{"formula": "hexagonal AlN (10-10)/trigonal SrMg2Bi2 (10-11) interface", "xc": "r2SCAN+rVV10 with HSE06 band edges", "band offset VBM(film) − VBM(substrate) [eV]": -2.80, "band offset CBM(film) − CBM(substrate) [eV]": 2.28}